DFT results

r2SCAN+DMFT at 600 K with a fixed double counting run on FeZn3 [R-3m], double counting: fixed, bands: r2scan, kelvin: 600 finished: resistivity change with the assumed scattering rate scaled by 0.1 = 17 %, thermoelectric power factor S²σ of the paramagnetic phase at 600 K from DMFT = 10.7 μW/(cm K²), paramagnetic DMFT electronic thermal conductivity at 600 K = 10.0 W/m·K